DFT results

When B31 nickel monosilicide (-1% uniaxial strain along [001]) is calculated with r²SCAN, the room-temperature resistivity is 9 μΩ·cm. Experiment gives unstrained NiSi (Pnma) a resistivity of 14 μΩ cm.